{"compound": "karrooite (magnesium dititanate)", "system": "point defect Ta_Mg, site fraction 1/6", "method": "SevenNet-l3i5 (machine-learned potential)", "energy of substitution [eV]": 1.3}
{"compound": "Ge4 S2 Se1 Te1 (010)", "space_group": "#11", "system": "3.9-Å-thick slab", "method": "PBEsol", "conduction band minimum below the vacuum level [eV]": 4.0}
{"compound": "N5 Ti1 Zr4 (110)", "space_group": "#87", "system": "5.0-Å-thick slab", "method": "HSE06", "calculated VBM–CBM gap [eV]": 0.0}
{"compound": "Ca1 Ir2 Nb1 Ti1", "space_group": "#119", "system": "neutral point defect V_Ca, 25-site supercell, all Δμ = 0 relative to the elemental phases", "method": "MACE-MPA-0 (machine-learned potential)", "E_f [eV]": 3.0}
{"compound": "Mn3SnGe2", "space_group": "P6/mmm", "system": "Cd substituting for Sn, 1 in 6", "method": "AM05", "remark": "doubtful: it includes the strain energy of another functional's geometry", "energy of substitution [eV]": 1.5}
{"compound": "In1 N7 Sc5 Y1", "space_group": "#160", "system": "point defect Ti_Sc (site 2 of 5), site fraction 1/15", "method": "PBEsol", "calculated HOMO-LUMO gap [eV]": 0.000}
{"compound": "zincblende beryllium sulphide", "space_group": "#216", "system": "point defect Bi_Be, 6.25% Bi doping", "experimental value": "undoped BeS (F-43m): band gap = 5.5 eV", "method": "HSE06", "calculated maximum gap around the Fermi energy [eV]": 2.383, "calculated HOMO-LUMO gap [eV]": 0.000}
{"compound": "Mg4 Nb1 Rh5 (110)", "space_group": "#123", "system": "8.8-Å-thick slab", "method": "HSE06", "calculated VBM–CBM gap [eV]": 0.0}
{"compound": "AgZn2InTe4", "space_group": "I-42m", "method": "DD-RSH-CAM", "calculated maximum gap around the Fermi energy [eV]": 1.749, "calculated HOMO-LUMO gap [eV]": 1.749}
{"compound": "PuRu", "space_group": "Pm-3m", "system": "(110) surface, 7.0 Å film", "method": "PBEsol+SOC", "remark": "doubtful", "specific surface energy [J/m2]": 1.4}
{"compound": "As1 Bi1 K4 Na2", "space_group": "#187", "system": "point defect Sn_Bi, site fraction 1/4", "method": "PBEsol", "energy of substitution [eV]": 1.3}
{"compound": "C2 In1 S1 Sc4", "space_group": "#187", "method": "r2SCAN+SOC", "DOS within ~0.4 eV of EF [states/eV per atom]": 0.273}
{"compound": "H16 Mg7 Ti1", "space_group": "#225", "system": "neutral point defect V_Mg (site 1 of 2), 24-site supercell, all Δμ = 0 relative to the elemental phases", "method": "SevenNet-0 (machine-learned potential)", "E_f [eV]": 0.9}
{"compound": "C2 N5 Nb2 W5", "space_group": "#187", "system": "point defect P_N (site 3 of 3), 6.67% P doping", "method": "r2SCAN+rVV10", "DOS within ~0.4 eV of EF [states/eV per atom]": 0.321}
{"compound": "Cl5 Cs2 F1 Ir1 (100)", "space_group": "#107", "system": "10.7-Å-thick slab", "method": "r2SCAN", "remark": "doubtful: the smearing may have much effect on the result", "conduction band minimum below the vacuum level [eV]": 6.0}
{"compound": "Al1 Nb2 Ta1 V2", "space_group": "#12", "method": "PBEsol", "formation energy per atom [eV atom⁻¹]": -0.1}
{"compound": "C2 N1 Te3 Y6", "space_group": "#12", "method": "SOGGA", "remark": "doubtful: it includes the strain energy of another functional's geometry", "formation energy per atom [eV atom⁻¹]": -1.1}
{"compound": "Sc3 Si1 Te2", "space_group": "#12", "system": "point defect Ge_Si, site fraction 1/6", "method": "r2SCAN", "lattice parameter along the a axis [Å]": 7.030, "lattice parameter b [Å]": 12.17, "unit-cell edge length c [Å]": 7.122, "average bond length at the dopant site (6 nearest neighbors) [Å]": 2.727, "relative variation of the volume per atom [%]": 0.138}
{"compound": "Ti4CO", "space_group": "I41md", "method": "SOGGA", "DOS within ~0.4 eV of EF [states/eV per atom]": 0.526}
{"compound": "Ni3GeSi", "space_group": "P-6m2", "system": "(11-20) surface, 11.4 Å film", "method": "SevenNet-0 (machine-learned potential)", "specific surface energy [J/m2]": 1.2}
{"compound": "Al1 In3 P2 Sb2", "space_group": "#6", "system": "point defect Se_P (next to 1 Al and 3 In), site fraction 1/8", "method": "r2SCAN", "calculated maximum gap around the Fermi energy [eV]": 0.277, "calculated HOMO-LUMO gap [eV]": 0.000}
{"compound": "RuB", "space_group": "I41md", "system": "(110) surface, 6.0 Å film", "method": "r2SCAN", "specific surface energy [J/m2]": 2.8}
{"compound": "Pt2 Te3", "space_group": "#166", "system": "point defect Ni_Pt (next to 6 Te), site fraction 1/16", "method": "r2SCAN", "energy of substitution [eV]": 0.8}
{"compound": "Be1 C1 N2 (110)", "space_group": "#122", "system": "10.9-Å-thick slab", "method": "HSE06", "IP [eV]": 7.4}